a-InGaZnO₄ (cooling rate 3 K/ps), O atom (bonded to 2 Ga and 1 Zn; 2.61 Å from the defect) at interstitial H (charge -1; as H on metal; nearest metals Zn at 1.8 Å, Zn at 2.0 Å, Ga at 2.0 Å, Ga at 2.8 Å and Zn at 3.1 Å)
functional: LAK on r²SCAN geometries
remark: such values missed their lab check; a learned potential made the glass; usually not the lowest form at this charge
¹⁷O quadrupolar coupling constant C_Q: -5.46 MHz